CuPt-ordered In₀.₅Al₀.₅P [No. 160], (11-20) surface, 6.0 Å film | PET-OMAD-S (machine-learned potential) | surface energy 0.9 J/m2
PdSe2 [Pa-3], (010) surface, 6.3 Å film | PBE | surface energy 0.2 J/m2
orthorhombic CrCS [No. 31], (100) surface, 7.2 Å film | PBEsol (remark: doubtful) | surface energy 1.1 J/m2
tetragonal TiRuGe [No. 129], (001) surface, 6.1 Å film | PET-MAD-S 1.6 (machine-learned potential) | surface energy 1.0 J/m2
full-Heusler Co₂FeSi, (110) surface, 4.0 Å film | PET-OMat-S (machine-learned potential) | surface energy 2.0 J/m2
hexagonal AgIn [No. 187], (11-20) surface, 7.9 Å film | PET-MAD-S 1.6 (machine-learned potential) | surface energy 0.5 J/m2
orthorhombic CrB (chromium monoboride) [No. 63], (001) surface, 8.7 Å film | PBE (remark: doubtful) | surface energy 4.0 J/m2
NaBiS2 [R-3m], (11-20) surface, 8.1 Å film | optB88-vdW | surface energy 0.6 J/m2